First-principles data

Task: estimate the SevenNet-0 (machine-learned potential) result for ordered Ga0.5Al0.5N in P3m1, #156 (ε = +3.6% along [1-100], all other strain components zero).
Answer: energy relative to the unstrained cell 14.55 meV/atom and uniaxial stress, positive in tension 11.38 GPa